| Formula | Symmetry | Case | Functional | Remark | ΔE_sub [eV] |
|---|---|---|---|---|---|
| C3S | #186 | F_O (site 3 of 3), substituted fraction x = 1/20 | HSE06 | - | 2.11 |
| HfRh3B | Pm-3m | Sc substituting for Hf, 1 in 7 | r2SCAN-L | doubtful: it includes the strain energy of another functional's geometry | -0.20 |